{"compound": "O interstitial in amorphous In-Zn-O (In:Zn = 1:5)", "system": "at a site where it rests at charge 0 as a peroxide ion, with O bonded to In at 2.16 Å, In at 2.21 Å, and O bonded to Zn at 1.97 Å, Zn at 2.00 Å", "method": "HSE06", "remark": "a learned potential made the glass; not checked against measurements, and a related check on crystals missed; a single hole may be bound too weakly; one site in one model; a lower form of another sort isn't counted", "correlation energy U including structural relaxation [eV]": -0.69}
{"compound": "substitutional nitrogen impurity (N_O) in an amorphous oxide of Ga and Zn in the atomic ratio 2:1", "system": "O site, first coordination shell in the undefected structure: 3 Ga at 1.85, 1.90, 1.90 Å", "method": "HSE06", "remark": "a learned potential made the glass; not checked against measurements, and a related check on crystals missed; a single hole may be bound too weakly; one site in one model", "correlation energy U including structural relaxation [eV]": -0.49}
{"compound": "O-site N dopant in amorphous InGaZnO (In/Ga/Zn = 5/1/6)", "system": "O site coordinated by two In (2.03, 2.09 Å) and two Zn (2.05, 2.44 Å) in the pristine host", "method": "r²SCAN", "remark": "a learned potential made the glass; not checked against measurements, and a related check on crystals missed; a single hole may be bound too weakly; one site in one model", "correlation energy U including structural relaxation [eV]": -0.06}
{"compound": "O vacancy in the vicinity of the a-In3GaZn2O8/a-HfO2 interface", "system": "0.5 Å from interface 1 in a-In3GaZn2O8, coordinated by 1 Ga, 1 Hf and 1 Zn", "method": "HSE06", "remark": "one site in one model; a lower structure may be missing; this method missed its lab check", "effective correlation energy U for defect charge q = +1 [eV]": -1.24}